formula & symmetry & system & functional & average distance between In and its 12 nearest neighbours [angstrom] & average distance between Sn and its 12 nearest neighbours [angstrom] \\
\hline
monoclinic SnInAg2 & P2/m, monoclinic & SL with (m, n) = (1, 1) & DFT-PBEsol & 3.093 & 3.093 \\